Pd5Sn (space group Pmmn, orthorhombic) by OFR2 => near-Fermi-level density of states (DOS, window half-width ≈ 0.4 eV) 0.747 states/eV per atom